PBE0-D3(BJ)/SMD//B3LYP-D4 gives the aqueous cleavage of the Si-O bond of Si(CH3)2(OH)-OH (a cluster model of a low-k organosilicate) by HF2⁻ (3 further explicit waters, etchant at 1 mol/L, associative path) (remark: this method missed its lab check) a relative Gibbs energy of the pre-reactive complex (25 °C, separated reactants as zero) of 14.4 kJ mol⁻¹, a ΔG at 25 °C from the separated reactants to the first transition state (Si–F bond formation with hydrogen transfer) of 70.3 kJ mol⁻¹, a ΔGIM relative to the sum of the isolated reactants (adduct intermediate, T = 25 °C) of 53.8 kJ mol⁻¹, a ΔG of TS2 vs. separated reactants (Si–O cleavage, 25 °C) of 55.9 kJ mol⁻¹ and a relative free energy of the product complex (PC) at 25 °C, with the sum of the isolated reactants set to zero of 9.0 kJ mol⁻¹.
DLPNO-CCSD(T)/CBS//B3LYP-D4 plus ωB97M-V/SMD solvation predicts that the reaction of the OH⁻ anion with SiH2(OH)–SnH3 (model compound for SiGeSn) that cleaves the Si–Sn linkage in water (plus 3 explicit H2O, etchant conc. 1 M, proceeding associatively) (remark: this method missed its lab check) has a relative Gibbs energy of the pre-reactive complex (25 °C, separated reactants as zero) of -18.3 kJ mol⁻¹, a ΔG at 25 °C from the separated reactants to the first transition state (Si–O bond formation with hydrogen transfer) of 41.5 kJ mol⁻¹, a free energy of intermediate 1 (adduct) at 25 °C with respect to the separated reactants of 13.9 kJ mol⁻¹, a ΔG of TS2 vs. separated reactants (Si–Sn cleavage, 25 °C) of 21.7 kJ mol⁻¹, a ΔG(IM2) relative to isolated reactants (bond cleaved, new group on central atom, T = 25 °C) of -63.6 kJ mol⁻¹ and a G_rel of the 3rd TS (H transfer, T = 25 °C, zero at separated reactants) of -22.8 kJ mol⁻¹.
r2SCAN-D4/SMD//B3LYP-D4 predicts that the aqueous cleavage of the Si-N bond of SiH(NH2)2-NHSiH3 (a cluster model of hydrogen-rich nitride or polysilazane) by F⁻ (plus 3 explicit H2O, etchant conc. 1 M, proceeding associatively) (remark: this method missed its lab check) has a relative Gibbs energy of the pre-reactive complex (25 °C, separated reactants as zero) of 19.3 kJ mol⁻¹, a ΔG‡(TS1) vs. separated reactants (Si–F formation, 25 °C) of 46.1 kJ mol⁻¹, a free energy of intermediate 1 (adduct) at 25 °C with respect to the separated reactants of 26.2 kJ mol⁻¹, a ΔG‡(TS2, H transfer) measured from the separated reactants at 25 °C of 50.5 kJ mol⁻¹, a relative free energy at 25 °C of the adduct formed as the second intermediate, with the sum of the isolated reactants set to zero of 56.1 kJ mol⁻¹ and a relative Gibbs energy of TS3 (Si-N scission, 25 °C, separated reactants = 0) of 61.3 kJ mol⁻¹.
LC-ωPBE-D3(BJ)/SMD//B3LYP-D4 predicts that the aqueous cleavage of the Ge-Ge bond of GeH2(GeH3)-GeH3 (a cluster model of germanium) by HF with H3O⁺ (3 additional explicit water molecules, 1 M preassociated etchant, direct pathway without adduct formation) (remark: this method missed its lab check) has a relative Gibbs energy of the pre-reactive complex (25 °C, separated reactants as zero) of 25.6 kJ mol⁻¹, an activation free energy with respect to the isolated reactants at 25 °C (Ge–Ge scission with Ge–F formation and 3 H transfers) of 188.0 kJ mol⁻¹ and a relative free energy of the product complex (PC) at 25 °C, with the sum of the isolated reactants set to zero of 23.6 kJ mol⁻¹.
ωB97M-V/SMD//B3LYP-D4 gives HF attack on cyclic Si(OH)2O(SiH2O) (a molecular model of strained SiO2) in aqueous solution with cleavage of the Si–O bond at Si(OH)2-O (plus 3 explicit H2O, etchant conc. 1 M, proceeding associatively) (remark: this method missed its lab check) a relative Gibbs energy of the pre-reactive complex (25 °C, separated reactants as zero) of 18.1 kJ mol⁻¹, a ΔG‡(TS1) vs. separated reactants (Si–F formation, 25 °C) of 29.8 kJ mol⁻¹, a ΔGIM relative to the sum of the isolated reactants (adduct intermediate, T = 25 °C) of -17.0 kJ mol⁻¹ and a relative free energy of the product complex (PC) at 25 °C, with the sum of the isolated reactants set to zero of -102.0 kJ mol⁻¹.
ωB97M-V/SMD//B3LYP-D4 gives the Ge(SiH3)(OH)2-SiH3 + 2 HF reaction (aqueous, Ge-Si cleavage, SiGe cluster model) (3 additional explicit water molecules, 1 M preassociated etchant, direct pathway without adduct formation) (remark: this method missed its lab check) a relative Gibbs energy of the pre-reactive complex (25 °C, separated reactants as zero) of 20.8 kJ mol⁻¹, a free energy of TS1 (forming Ge-F, breaking Ge-Si) relative to isolated reactants at 25 °C of 151.7 kJ mol⁻¹, a G_rel of the intermediate after bond scission and attachment of a new group to the center (25 °C, reference: separated reactants) of 146.9 kJ mol⁻¹ and a relative free energy of the product complex (PC) at 25 °C, with the sum of the isolated reactants set to zero of -16.4 kJ mol⁻¹.
ωB97M-V/SMD//B3LYP-D4 gives the aqueous cleavage of the Si-N bond of Si(NH2)-NH at a corner of the cage Si4(NH)6, whose other corners bear H (a cluster model of silicon nitride) by water (3 additional explicit water molecules, pure water, associative mechanism) (remark: this method missed its lab check) a relative Gibbs energy of the pre-reactive complex (25 °C, separated reactants as zero) of 7.8 kJ mol⁻¹, a ΔG at 25 °C from the separated reactants to the first transition state (Si–O bond formation with hydrogen transfer) of 78.0 kJ mol⁻¹, a ΔGIM relative to the sum of the isolated reactants (adduct intermediate, T = 25 °C) of 34.9 kJ mol⁻¹, a ΔG of TS2 vs. separated reactants (Si–N cleavage, 25 °C) of 42.3 kJ mol⁻¹ and a relative free energy of the product complex (PC) at 25 °C, with the sum of the isolated reactants set to zero of -87.0 kJ mol⁻¹.
PBE0-D3(BJ)/SMD//B3LYP-D4 predicts that the aqueous cleavage of the Si-O bond of SiF3-OAs(OH)2 (a cluster model of arsenic-doped oxide) by water (3 additional explicit water molecules, pure water, associative mechanism) (remark: this method missed its lab check) has a relative Gibbs energy of the pre-reactive complex (25 °C, separated reactants as zero) of 13.9 kJ mol⁻¹, a ΔG‡(TS1) vs. separated reactants (Si–O formation, 25 °C) of 25.9 kJ mol⁻¹, a free energy of intermediate 1 (adduct) at 25 °C with respect to the separated reactants of 12.7 kJ mol⁻¹, a relative free energy at 25 °C of the adduct formed as the second intermediate, with the sum of the isolated reactants set to zero of 3.5 kJ mol⁻¹, a free energy of adduct intermediate IM3 with respect to the isolated reactants at 25 °C of 22.3 kJ mol⁻¹ and a ΔG_TS4 relative to the sum of the isolated reactants (Si-O scission, T = 25 °C) of 23.0 kJ mol⁻¹.
PBE0-D3(BJ)/SMD//B3LYP-D4 gives the aqueous cleavage of the B-N bond of B(NH2)(OH)-NHB(NH2)2 (a cluster model of boron nitride) by F⁻ (plus 3 explicit H2O, etchant conc. 1 M, proceeding associatively) (remark: this method missed its lab check) a relative Gibbs energy of the pre-reactive complex (25 °C, separated reactants as zero) of 30.4 kJ mol⁻¹, a ΔG‡(TS1) vs. separated reactants (B–F formation, 25 °C) of 83.2 kJ mol⁻¹, a free energy of intermediate 1 (adduct) at 25 °C with respect to the separated reactants of 68.6 kJ mol⁻¹, a ΔG‡(TS2, H transfer) measured from the separated reactants at 25 °C of 83.7 kJ mol⁻¹, a relative free energy at 25 °C of the adduct formed as the second intermediate, with the sum of the isolated reactants set to zero of 82.8 kJ mol⁻¹ and a relative Gibbs energy of TS3 (B-N scission, 25 °C, separated reactants = 0) of 93.8 kJ mol⁻¹.
LC-ωPBE-D3(BJ)/SMD//B3LYP-D4 gives the aqueous cleavage of the Hf-O bond of Hf(OH)3-OAl(OH)2(H2O) (a cluster model of doped or mixed HfO2) by HF2⁻ (explicit solvation by 3 further H2O, 1 mol dm⁻³ etchant, mechanism in which the metal first coordinates the new ligand) (remark: this method missed its lab check; includes the metal's uptake of water; the metal may hold too few waters; forms with a further bridge, which can be much lower, were left out) a relative Gibbs energy of the pre-reactive complex (25 °C, separated reactants as zero) of -63.4 kJ mol⁻¹, a ΔG‡(TS1) vs. separated reactants (Hf–F formation, 25 °C) of -26.8 kJ mol⁻¹, a Gibbs free energy at 25 °C of intermediate Int1 (after the metal binds a new ligand other than water, before bond cleavage) referenced to the infinitely separated reactants of -109.8 kJ mol⁻¹, a G_rel(TS2) at 25 °C (Hf–F bond making, isolated reactants = 0) of -51.5 kJ mol⁻¹, a G_rel of intermediate 2 after coordination of a new non-water ligand to the metal and before bond cleavage (25 °C, reference: separated reactants) of -133.0 kJ mol⁻¹ and a relative Gibbs energy of TS3 (Hf-O scission, 25 °C, separated reactants = 0) of -76.3 kJ mol⁻¹.
ωB97M-V/SMD//B3LYP-D4 gives Ge–H bond cleavage in the germanium cluster model GeH(GeH3)2-H by HF2⁻ in aqueous solution (3 additional explicit water molecules, 1 M etchant, direct pathway without adduct formation) (remark: this method missed its lab check) a relative Gibbs energy of the pre-reactive complex (25 °C, separated reactants as zero) of 27.7 kJ mol⁻¹, a Gibbs energy of activation Δ‡G from separated reactants (germanium–fluorine bond formation, germanium–hydrogen bond cleavage and hydrogen transfer, T = 25 °C) of 133.4 kJ mol⁻¹ and a relative free energy of the product complex (PC) at 25 °C, with the sum of the isolated reactants set to zero of 18.3 kJ mol⁻¹.
r2SCAN-D4/SMD//B3LYP-D4 predicts that the reaction of H3O⁺(aq) with the GeO2 model cluster GeCl(OH)2-OGeH3 that hydrolyzes the Ge–O bond (plus 3 explicit H2O, etchant conc. 1 M, proceeding associatively) (remark: this method missed its lab check) has a relative Gibbs energy of the pre-reactive complex (25 °C, separated reactants as zero) of 23.6 kJ mol⁻¹, a ΔG at 25 °C from the separated reactants to the first transition state (Ge–O bond formation with hydrogen transfer) of 40.5 kJ mol⁻¹, a free energy of intermediate 1 (adduct) at 25 °C with respect to the separated reactants of 31.8 kJ mol⁻¹, a ΔG‡(TS2, H transfer) measured from the separated reactants at 25 °C of 30.4 kJ mol⁻¹, a relative free energy at 25 °C of the adduct formed as the second intermediate, with the sum of the isolated reactants set to zero of 31.5 kJ mol⁻¹ and a relative Gibbs energy of TS3 (Ge-O scission, 25 °C, separated reactants = 0) of 47.7 kJ mol⁻¹.
PBE0-D3(BJ)/SMD//B3LYP-D4 predicts that the aqueous cleavage of the W-O bond of WO2(OH)-OWO2OH (a cluster model of WO3) by H3PO4 (3 further explicit waters, etchant at 1 mol/L, a path on which the metal first binds the new group) (remark: this method missed its lab check; includes the metal's uptake of water; the metal may hold too few waters; forms with a further bridge, which can be much lower, were left out) has a relative Gibbs energy of the pre-reactive complex (25 °C, separated reactants as zero) of -27.6 kJ mol⁻¹, a ΔG‡(TS1) vs. separated reactants (W–O formation, 25 °C) of -20.2 kJ mol⁻¹, a Gibbs free energy at 25 °C of intermediate Int1 (after the metal binds a new ligand other than water, before bond cleavage) referenced to the infinitely separated reactants of -27.0 kJ mol⁻¹, a G_rel(TS2) at 25 °C (W–O bond making, isolated reactants = 0) of -10.4 kJ mol⁻¹, a G_rel of intermediate 2 after coordination of a new non-water ligand to the metal and before bond cleavage (25 °C, reference: separated reactants) of -21.2 kJ mol⁻¹ and a relative free energy of the product complex (PC) at 25 °C, with the sum of the isolated reactants set to zero of -4.5 kJ mol⁻¹.
ωB97M-V/C-PCM//B3LYP-D4 gives the aqueous cleavage of the Sn-O bond of Sn(OH)3-OZn(OH)(H2O)2 (a cluster model of an oxide of In, Ga, Zn or Sn, such as IGZO or ITO) by HF2⁻ (explicit solvation by 3 further H2O, 1 mol dm⁻³ etchant, mechanism in which the metal first coordinates the new ligand) (remark: this method missed its lab check; includes the metal's uptake of water; the metal may hold too few waters; forms with a further bridge, which can be much lower, were left out) a relative Gibbs energy of the pre-reactive complex (25 °C, separated reactants as zero) of -84.5 kJ mol⁻¹, a ΔG‡(TS1) vs. separated reactants (Sn–F formation, 25 °C) of -74.9 kJ mol⁻¹, a Gibbs free energy at 25 °C of intermediate Int1 (after the metal binds a new ligand other than water, before bond cleavage) referenced to the infinitely separated reactants of -126.9 kJ mol⁻¹, a G_rel of intermediate 2 after coordination of a new non-water ligand to the metal and before bond cleavage (25 °C, reference: separated reactants) of -81.6 kJ mol⁻¹, a relative Gibbs energy of TS3 (Sn-O scission, 25 °C, separated reactants = 0) of -74.7 kJ mol⁻¹ and a relative free energy of the product complex (PC) at 25 °C, with the sum of the isolated reactants set to zero of -132.8 kJ mol⁻¹.
PBE0-D3(BJ)/SMD//B3LYP-D4 gives B-N bond breaking by H2O, with assistance from H3PO4, in the water-solvated B(OH)2-NHSiH3 cluster model of SiBN (plus 3 explicit H2O, etchant conc. 1 M, proceeding associatively) (remark: this method missed its lab check) a relative Gibbs energy of the pre-reactive complex (25 °C, separated reactants as zero) of 17.5 kJ mol⁻¹, a ΔG‡(TS1) vs. separated reactants (B–O formation, 25 °C) of 59.8 kJ mol⁻¹, a free energy of intermediate 1 (adduct) at 25 °C with respect to the separated reactants of 22.2 kJ mol⁻¹, a relative free energy at 25 °C of the adduct formed as the second intermediate, with the sum of the isolated reactants set to zero of 11.8 kJ mol⁻¹, a relative Gibbs energy of TS3 (B-N scission, 25 °C, separated reactants = 0) of 26.0 kJ mol⁻¹ and a relative free energy of the product complex (PC) at 25 °C, with the sum of the isolated reactants set to zero of -25.1 kJ mol⁻¹.
ωB97M-V/SMD//B3LYP-D4 gives the splitting of the Sn–N bond of Sn(OH)3-NHSn(OH)3 (a molecular model of the oxidised surface of tin nitride) on reaction with HF in water (explicit solvation by 3 further H2O, 1 mol dm⁻³ etchant, mechanism in which the metal first coordinates the new ligand) (remark: this method missed its lab check; includes the metal's uptake of water; the metal may hold too few waters; forms with a further bridge, which can be much lower, were left out) a relative Gibbs energy of the pre-reactive complex (25 °C, separated reactants as zero) of -85.8 kJ mol⁻¹, a TS1 Gibbs energy at 25 °C referenced to the separated reactants (tin–fluorine bond formation, tin–oxygen bond cleavage and hydrogen transfer) of -70.7 kJ mol⁻¹, a relative free energy of the pre-cleavage intermediate carrying a new non-aqua ligand on the metal (25 °C, sum of isolated reactants set to zero) of -116.3 kJ mol⁻¹, a ΔG of TS2 vs. separated reactants (Sn–N cleavage, 25 °C) of -60.6 kJ mol⁻¹ and a relative free energy of the product complex (PC) at 25 °C, with the sum of the isolated reactants set to zero of -114.9 kJ mol⁻¹.